Computed values

Within DFT-r2SCAN, a Zn substitutional on Fe (Zn_Fe) (site 2 of 4) in Fe8TiY3 in Cm, no. 8 (sublattice concentration 1/24) (remark: doubtful) is found to have a density of states within about 0.4 eV of the Fermi level of 0.627 states/eV per atom, a spin polarisation near the Fermi level of -45.48 %, a net spin moment of the cell of 40.57 μB and a largest spin moment on one atom of 2.653 μB.